a free-standing (011) film of 12 cation layers cut from polar orthorhombic (Pca21) ZrO2, polar axis c, bare by r2SCAN+rVV10 (remark: not checked against measurements) → bulk energy of the parent phase with respect to monoclinic P21/c bulk 34.8 meV per cation
a free-standing (111) film of 5 cation layers cut from rhombohedral (R3) HfO2, indexed on a 5.1 × 5.1 × 5.1 Å cell, with 2 × (O replaced by NH) on each face per 44 Å² cell, faces named by its polarization as cut by PBEsol on r2SCAN+rVV10 geometries (remark: not checked against measurements) → bulk energy of the parent phase with respect to monoclinic P21/c bulk 192.5 meV per cation